Calculated properties

At the r2SCAN+rVV10 level, trigonal V2Te2I (space group P3m1) shows a volumetric mass density of 5.80 g/cm^3, a cohesive energy of 3.80 eV/atom and an electronic density of states at the Fermi level N(EF) of 0.472 per eV per atom.